## Hf8C4N3 (C2/m), neutral N-on-C antisite (site 2 of 3), 30-atom cell
r2SCAN results
DOS near E<sub>F</sub> (about ±0.4 eV): 0.215 states/eV per atom

## VRuCoSi3 (R3m), Cu substituting for Ru, 1 in 4
HSE06 results
ΔE<sub>sub</sub>: 1.27 eV

## ZnTa<sub>2</sub>O<sub>6</sub>(100) slab (Imm2, #44), thickness t = 8.4 Å
HISS results
theoretical band-gap energy: 5.59 eV
lab value: bulk ZnTa2O6 (Pbcn): band gap = 4.36 eV

## Ta<sub>2</sub>WMoO<sub>11</sub> (R3m, #160), free-standing 2D crystal, thickness 1 layer
r²SCAN+rVV10 results
average electron effective mass: 0.63 m_0

## rock-salt InN, vanadium atom occupying an indium lattice site, 1 out of 16
r2SCAN results
lattice parameter a: 4.633 angstrom
average distance from the impurity site to the 6 nearest atoms: 2.235 angstrom
relative change in volume per atom: -1.409 %

## Co<sub>2</sub>HfSi<sub>2</sub> (I4/mmm, #139), indium atom occupying a silicon lattice site, 1 out of 10
r2SCAN results
lattice parameter a: 3.737 angstrom
lattice constant c: 9.677 angstrom
average distance from the impurity site to the 5 nearest atoms: 2.439 angstrom
relative change in volume per atom: 3.413 %

## Sr2ZnGeN (P21/m), (010) surface, 3.8 Å film
r2SCAN results
average nearest-neighbor distance ⟨d<sub>NN</sub>⟩: 2.229 angstrom
vertical distance between the film's topmost and bottommost nuclei: 2.888 angstrom
minimum interatomic distance: 1.867 angstrom

## InGaS<sub>2</sub> (Cm, #8), free-standing 2D crystal, N = 3 layers
HSE06+D3 results
remark: doubtful
electron affinity χ: 3.28 eV

## RhAuCuZn(110) slab (F-43m, #216), thickness t = 4.3 Å
PBEsol results
work function: 4.93 eV

## YSc4N5 (C2/m)
MACE-MPA-0 (machine-learned potential) results
cell volume per atom: 12.2 Å^3/atom

## Zr<sub>3</sub>Pd<sub>2</sub>Zn (P4mm, #99), neutral palladium vacancy (13-fold site), pure-element reservoirs, 24-atom supercell
r²SCAN+SOC results
formation energy: 2.04 eV

## Ni<sub>3</sub>AgAl<sub>4</sub> (P4/mmm, #123), neutral nickel vacancy (site 2 of 2), 32 atoms/cell
PBEsol results
DOS near E<sub>F</sub> (about ±0.4 eV): 0.343 states/eV per atom

## Na<sub>2</sub>GeO<sub>3</sub> (Cm, #8), neutral oxygen interstitial, pure-element reservoirs, 36-atom supercell
r²SCAN+rVV10 results
remark: doubtful: it includes the strain energy of another functional's geometry
formation energy: 1.36 eV

## BaSrRhGe (R3m, #160), neutral barium vacancy, pure-element reservoirs, 28-atom supercell
r2SCAN results
formation energy: 2.02 eV

## LuCuAs2 (P4/nmm), Mn substituting for Cu, 1 in 8
r²SCAN+rVV10 results
DOS near E<sub>F</sub> (about ±0.4 eV): 0.194 states/eV per atom
spin polarization around the Fermi energy: 7.62 %
net magnetic moment of the simulation cell (spin only): 4.536 μB
maximum local spin moment: 3.903 μB

## TaRh<sub>3</sub>(0001) slab (P6<sub>3</sub>/mmc, #194), thickness t = 13.3 Å
HSE06 results
theoretical band-gap energy: 0.00 eV